DFT results

| Crystal | System | Theory | Remark | Result |
|---|---|---|---|---|
| amorphous gallium zinc oxide (Ga:Zn = 1:2 in atomic ratio) with interstitial hydrogen | 156-atom sample no. 3 | r²SCAN + transition-state theory | a learned potential made the glass; not checked against measurements | kinetic isotope effect for diffusion, DH/DD, at 100 °C 3.1 |
| H_i in a-In-Sn-Zn-O (In:Sn:Zn = 1:1:1) | 150-atom sample no. 2 | r²SCAN + transition-state theory | a learned potential made the glass; not checked against measurements | kinetic isotope effect for diffusion, DH/DD, at 100 °C 3.1; kinetic isotope effect for diffusion, DH/DD, at 200 °C 2.5; kinetic isotope effect for diffusion, DH/DD, at 300 °C 2.2; kinetic isotope effect for diffusion, DH/DD, at 400 °C 1.9 |